LAK on r2SCAN geometries gives an O atom (neighbours Ga at 1.87 Å (which has 3 O), Ga at 1.94 Å (3 O), Zn at 2.21 Å (4 O), In at 2.34 Å (5 O); 2.79 Å from the defect) at an O vacancy holding one H (charge 0; as H on metal; the missing O was bonded to 1 In and 2 Ga; nearest metals Ga at 1.8 Å, Ga at 2.2 Å, In at 2.4 Å, In at 3.2 Å and In at 3.7 Å) in non-crystalline InGaZnO4 formed by cooling at 3 kelvin per picosecond (remark: not checked against measurements; a learned potential made the glass; it may ionize in a larger cell; this form is never the stable one in HSE06) an isotropic ¹⁷O hyperfine coupling of -69.0 MHz, a principal ¹⁷O hyperfine value (smallest in size) of -60.5 MHz, a principal ¹⁷O hyperfine value (middle in size) of -60.8 MHz and a principal ¹⁷O hyperfine value (largest in size) of -85.6 MHz.

HSE06 on r2SCAN geometries predicts that an O atom (neighbours Ga at 1.84 Å (which has 4 O), Zn at 1.97 Å (4 O), In at 2.19 Å (5 O); 3.22 Å from the defect) at an O vacancy holding one H (charge 0; as H on metal; the missing O was bonded to 2 In and 2 Zn; nearest metals In at 1.9 Å, Zn at 2.2 Å, In at 2.3 Å, Zn at 2.3 Å and In at 3.3 Å) in amorphous multicomponent oxide with In, Ga and Zn cations in a mole ratio of 4:2:3 (remark: not checked against measurements; a learned potential made the glass; this form is never the stable one in HSE06) has an isotropic ¹⁷O hyperfine coupling of -85.0 MHz, a principal ¹⁷O hyperfine value (smallest in size) of -70.0 MHz, a principal ¹⁷O hyperfine value (middle in size) of -71.0 MHz and a principal ¹⁷O hyperfine value (largest in size) of -114 MHz.

HSE06 on r2SCAN geometries predicts that an O atom (neighbours In at 2.07 Å (which has 3 O), Zn at 2.20 Å (4 O), In at 2.21 Å (6 O), In at 2.21 Å (6 O); 3.89 Å from the defect) at an O vacancy holding one H (charge 0; as H on metal; the missing O was bonded to 3 In; nearest metals In at 2.1 Å, In at 2.2 Å, In at 2.8 Å, In at 2.9 Å and In at 3.5 Å) in amorphous InZnO_x (In/Zn = 2/1) (remark: not checked against measurements; a learned potential made the glass; the structure isn't a minimum in HSE06; this form is never the stable one in HSE06) has an isotropic ¹⁷O hyperfine coupling of -44.8 MHz, a principal ¹⁷O hyperfine value (smallest in size) of -29.4 MHz, a principal ¹⁷O hyperfine value (middle in size) of -29.8 MHz and a principal ¹⁷O hyperfine value (largest in size) of -75.1 MHz.

HSE06 on r2SCAN geometries predicts that an O atom (neighbours Ga at 1.88 Å (which has 4 O), Ga at 1.89 Å (4 O), Ga at 2.09 Å (4 O); 2.35 Å from the defect) at an O vacancy with one H 2.5 Å away (charge 0; as H on metal; the missing O was bonded to 3 Ga; the metals nearest to the vacant site are Ga at 1.8 Å, Ga at 1.8 Å, Ga at 2.5 Å, Ga at 3.1 Å and Ga at 3.4 Å) in amorphous Ga2O3 (a-Ga2O3) (remark: not checked against measurements; a learned potential made the glass; this form is never the stable one in HSE06) has an isotropic ¹⁷O hyperfine coupling of -83.0 MHz, a principal ¹⁷O hyperfine value (smallest in size) of -73.0 MHz, a principal ¹⁷O hyperfine value (middle in size) of -74.0 MHz and a principal ¹⁷O hyperfine value (largest in size) of -102 MHz.

LAK on r2SCAN geometries gives an O atom (neighbours Ga at 1.85 Å (which has 3 O), Zn at 1.97 Å (4 O), Zn at 2.02 Å (4 O), Zn at 2.26 Å (5 O); 2.92 Å from the defect) at an O vacancy with one H 3.4 Å away (charge 0; as H on metal; the missing O was bonded to 1 Ga and 3 Zn; the metals nearest to the vacant site are Ga at 1.6 Å, Zn at 1.9 Å, Zn at 2.4 Å, Zn at 2.5 Å and Zn at 3.3 Å) in amorphous GaZnO_x (Ga/Zn = 1/5) (remark: not checked against measurements; a learned potential made the glass; the structure isn't a minimum in HSE06; this form is never the stable one in HSE06) an isotropic ¹⁷O hyperfine coupling of -30.7 MHz, a principal ¹⁷O hyperfine value (smallest in size) of -16.2 MHz, a principal ¹⁷O hyperfine value (middle in size) of -16.7 MHz and a principal ¹⁷O hyperfine value (largest in size) of -59.3 MHz.

r²SCAN gives an O atom (neighbours Ga at 1.83 Å (which has 4 O), Zn at 1.90 Å (3 O), Zn at 2.00 Å (5 O); 2.53 Å from the defect) at an O vacancy (charge +1; the missing O was bonded to 2 Ga and 1 Zn; nearest metals Zn at 1.4 Å, Ga at 2.1 Å, Ga at 2.5 Å, Ga at 2.7 Å and Ga at 3.3 Å) in amorphous Ga-Zn oxide (Ga:Zn = 1:2) (remark: not checked against measurements; a learned potential made the glass; this form is never the stable one in HSE06) an isotropic ¹⁷O hyperfine coupling of -69.0 MHz, a principal ¹⁷O hyperfine value (smallest in size) of -57.2 MHz, a principal ¹⁷O hyperfine value (middle in size) of -57.6 MHz and a principal ¹⁷O hyperfine value (largest in size) of -92.3 MHz.

LAK on r2SCAN geometries predicts that an O atom (neighbours Ga at 1.96 Å (which has 3 O), Ga at 2.06 Å (5 O), In at 2.16 Å (5 O), Zn at 2.16 Å (5 O); 4.1 Å from the defect) at an O vacancy holding one H (charge 0; as H on metal; the missing O was bonded to 2 Ga and 1 Zn; nearest metals Ga at 1.7 Å, Zn at 1.9 Å, Ga at 2.3 Å, Zn at 3.0 Å and In at 3.4 Å) in amorphous multicomponent oxide with In, Ga and Zn cations in a mole ratio of 2:1:2 (remark: not checked against measurements; a learned potential made the glass; it may ionize in a larger cell; this form is never the stable one in HSE06) has an isotropic ¹⁷O hyperfine coupling of -72.4 MHz, a principal ¹⁷O hyperfine value (smallest in size) of -62.9 MHz, a principal ¹⁷O hyperfine value (middle in size) of -62.9 MHz and a principal ¹⁷O hyperfine value (largest in size) of -91.6 MHz.

r²SCAN predicts that an O atom (neighbours In at 2.10 Å (which has 5 O), In at 2.13 Å (6 O), In at 2.25 Å (6 O), In at 2.42 Å (5 O); 3.06 Å from the defect) at an O vacancy with one H 3.6 Å away (charge 0; as H on metal; the missing O was bonded to 4 In; the metals nearest to the vacant site are In at 2.0 Å, In at 2.2 Å, In at 2.4 Å, In at 2.5 Å and In at 3.5 Å) in amorphous In-Zn oxide (In:Zn = 5:1) (remark: not checked against measurements; a learned potential made the glass; it may ionize in a larger cell; this form is never the stable one in HSE06) has an isotropic ¹⁷O hyperfine coupling of -43.4 MHz, a principal ¹⁷O hyperfine value (smallest in size) of -36.4 MHz, a principal ¹⁷O hyperfine value (middle in size) of -36.7 MHz and a principal ¹⁷O hyperfine value (largest in size) of -57.1 MHz.

r²SCAN predicts that an O atom (neighbours Zn at 1.95 Å (which has 4 O), Zn at 1.95 Å (4 O), Zn at 1.98 Å (3 O), Zn at 2.03 Å (4 O); 2.63 Å from the defect) at an O vacancy (charge +1; the missing O was bonded to 4 Zn; nearest metals Zn at 1.8 Å, Zn at 2.1 Å, Zn at 3.1 Å, Zn at 3.2 Å and In at 3.4 Å) in amorphous multicomponent oxide with In, Ga and Zn cations in a mole ratio of 1:1:4 (remark: not checked against measurements; a learned potential made the glass; it may ionize in a larger cell; this form is never the stable one in HSE06) has an isotropic ¹⁷O hyperfine coupling of -75.3 MHz, a principal ¹⁷O hyperfine value (smallest in size) of -65.0 MHz, a principal ¹⁷O hyperfine value (middle in size) of -65.2 MHz and a principal ¹⁷O hyperfine value (largest in size) of -95.5 MHz.